DFT results

We ran DFT (PBEsol) on SnGeSb2SeTe4 in Cm, monoclinic (remark: doubtful: the cell and its end members may not have kept one structure) and found that its excess enthalpy over a mechanical mixture of Cm Ge2Sb2SeTe4 and Cm Sn2Sb2SeTe4 is 7.638 meV/atom.